Calculated properties

Calculations on monoclinic LiNi₃Cl₈ (space group C2/m) with r²SCAN+U+rVV10 yield a nearest neighbours (Ni–Cl) of 2.33 Å and a nearest neighbours (Li–Cl) of 2.45 Å.
With r2SCAN, we obtain for rhombohedral Hf₂PSe (space group R3m) a nearest neighbours (Hf–P) of 2.53 Å and a nearest neighbours (Hf–Se) of 2.78 Å.
Calculations on hexagonal CaY₂Ga₆ (space group P6/mmm) with r2SCAN yield a nearest neighbours (Ga–Ga) of 2.40 Å, a nearest neighbours (Y–Ga) of 3.21 Å and a nearest neighbours (Ca–Ga) of 3.22 Å.
Calculations on tetragonal IrPd₄In₅ (space group P4/mmm) with r2SCAN yield a nearest neighbours (Ir–In) of 2.82 Å and a nearest neighbours (Pd–In) of 2.82 Å.
Calculations on tetragonal Ba₂FeInO₆ (space group P4/mmm) with r²SCAN+U yield a nearest neighbours (Fe–O) of 1.82 Å, a nearest neighbours (In–O) of 2.05 Å and a nearest neighbours (Ba–O) of 2.85 Å.
With r2SCAN, we obtain for tetragonal ScGeO (space group P4/nmm) a nearest neighbours (Sc–O) of 2.09 Å and a nearest neighbours (Ge–Ge) of 2.62 Å.
Calculations on BaPb8As6 (space group R-3) with r²SCAN+rVV10 yield a nearest neighbours (Pb–As) of 2.82 Å and a nearest neighbours (Ba–As) of 3.21 Å.
Calculations on tetragonal Ti₅Nb₂Pd (space group I4/mmm) with r2SCAN yield a nearest neighbours (Ti–Nb) of 2.79 Å, a nearest neighbours (Ti–Pd) of 2.79 Å and a nearest neighbours (Ti–Ti) of 2.79 Å.
With r2SCAN, we obtain for tetragonal La₆YSc (space group P4/mmm) a nearest neighbours (La–La) of 3.66 Å, a nearest neighbours (La–Sc) of 3.66 Å and a nearest neighbours (La–Y) of 3.69 Å.
With r2SCAN, we obtain for Mg3Ru2IrSn3 (space group P-62m) a nearest neighbours (Mg–Ir) of 2.62 Å, a nearest neighbours (Mg–Ru) of 2.73 Å and a nearest neighbours (Ir–Sn) of 2.83 Å.
Calculations on tetragonal SrNiCuGe₂ (space group I4̄m2) with r2SCAN yield a nearest neighbours (Cu–Ge) of 2.41 Å, a nearest neighbours (Ni–Ge) of 2.41 Å and a nearest neighbours (Sr–Ge) of 3.28 Å.
With r2SCAN, we obtain for tetragonal Mg₆RhPt (space group I4/mmm) a nearest neighbours (Mg–Pt) of 2.69 Å, a nearest neighbours (Mg–Rh) of 2.69 Å and a nearest neighbours (Mg–Mg) of 3.02 Å.
Calculations on trigonal RbSrGaF₆ (space group P312) with r2SCAN yield a nearest neighbours (Ga–F) of 1.90 Å, a nearest neighbours (Sr–F) of 2.41 Å and a nearest neighbours (Rb–F) of 2.84 Å.
Calculations on tetragonal Ti₂Rh₃Zn (space group P4/mmm) with r2SCAN yield a nearest neighbours (Ti–Rh) of 2.59 Å and a nearest neighbours (Rh–Zn) of 2.66 Å.
Calculations on monoclinic CuZnP₄O₁₂ (space group C2/c) with r²SCAN+U yield a nearest neighbours (P–O) of 1.47 Å, a nearest neighbours (Cu–O) of 1.96 Å and a nearest neighbours (Zn–O) of 1.98 Å.
Calculations on tetragonal Cu₆MnTaTe₈ (space group P4̄m2) with r²SCAN+rVV10 yield a nearest neighbours (Cu–Te) of 2.56 Å, a nearest neighbours (Mn–Te) of 2.60 Å and a nearest neighbours (Ta–Te) of 2.66 Å.
Calculations on rhombohedral K₃Tb₃ThSe₈ (space group R3̄m) with r²SCAN+rVV10 yield a nearest neighbours (Tb–Se) of 2.88 Å, a nearest neighbours (Th–Se) of 2.91 Å and a nearest neighbours (K–Se) of 3.29 Å.
Calculations on Nb2Cu (space group Fmmm) with r2SCAN yield a nearest neighbours (Nb–Cu) of 2.70 Å.
With r2SCAN, we obtain for trigonal CaY₂ (space group P3̄m1) a nearest neighbours (Y–Y) of 3.54 Å and a nearest neighbours (Ca–Ca) of 3.68 Å.
With r²SCAN+rVV10, we obtain for triclinic C₁₂H₁₄FeN₂O₂S₂ (space group P1̄) a nearest neighbours (H–C) of 1.08 Å, a nearest neighbours (C–O) of 1.15 Å, a nearest neighbours (N–C) of 1.34 Å, a nearest neighbours (Fe–C) of 1.74 Å and a nearest neighbours (C–S) of 1.82 Å.
With r²SCAN+rVV10, we obtain for orthorhombic Sr₂Pd₂Bi (space group Immm) a nearest neighbours (Pd–Pd) of 2.71 Å, a nearest neighbours (Pd–Bi) of 2.88 Å and a nearest neighbours (Sr–Pd) of 3.17 Å.
With r2SCAN, we obtain for orthorhombic Ba₂PaO₄ (space group Pbam) a nearest neighbours (Pa–O) of 2.13 Å and a nearest neighbours (Ba–O) of 2.73 Å.
Calculations on tetragonal ScPt₇P₂ (space group I4/mmm) with r2SCAN yield a nearest neighbours (Pt–P) of 2.41 Å and a nearest neighbours (Sc–Pt) of 2.79 Å.
With r2SCAN, we obtain for orthorhombic NbV₄Ga (space group Cmmm) a nearest neighbours (V–V) of 2.57 Å, a nearest neighbours (Nb–V) of 2.69 Å and a nearest neighbours (V–Ga) of 2.71 Å.
With r2SCAN, we obtain for monoclinic La₃Zr₇Ir₄ (space group C2/m) a nearest neighbours (Zr–Ir) of 2.69 Å, a nearest neighbours (La–Ir) of 3.16 Å and a nearest neighbours (La–Zr) of 3.23 Å.
With r2SCAN, we obtain for orthorhombic Ba₄Pd₃Ge (space group Pmm2) a nearest neighbours (Pd–Ge) of 2.58 Å, a nearest neighbours (Pd–Pd) of 2.79 Å, a nearest neighbours (Ba–Pd) of 3.16 Å and a nearest neighbours (Ba–Ge) of 3.22 Å.
Calculations on orthorhombic Y₂Mg (space group Cmcm) with r2SCAN yield a nearest neighbours (Y–Mg) of 3.29 Å.
Calculations on tetragonal CaY₅Ru₄ (space group P4/mmm) with r2SCAN yield a nearest neighbours (Y–Ru) of 2.87 Å and a nearest neighbours (Ca–Ca) of 3.42 Å.
Calculations on orthorhombic MgTi₂O₂(PO₄)₂ (space group Fdd2) with r2SCAN yield a nearest neighbours (P–O) of 1.50 Å, a nearest neighbours (Ti–O) of 1.78 Å and a nearest neighbours (Mg–O) of 1.97 Å.
With r²SCAN+rVV10, we obtain for tetragonal PmBiO₂Br₂ (space group P4mm) a nearest neighbours (Bi–O) of 2.31 Å, a nearest neighbours (Pm–O) of 2.33 Å, a nearest neighbours (Pm–Br) of 3.15 Å and a nearest neighbours (Bi–Br) of 3.24 Å.
With r2SCAN, we obtain for Cu2NiPSe4 (space group P1) a nearest neighbours (P–Se) of 2.28 Å, a nearest neighbours (Ni–Se) of 2.29 Å and a nearest neighbours (Cu–Se) of 2.37 Å.
With r2SCAN, we obtain for rhombohedral V₂IrC (space group R3̄m) a nearest neighbours (V–C) of 1.99 Å and a nearest neighbours (V–Ir) of 2.69 Å.